DFT results

When GePbSiSn (P4̄m2, No. 115) (4:4 superlattice) is calculated with SevenNet-0 (machine-learned potential), the E_form is 0.27 eV/atom.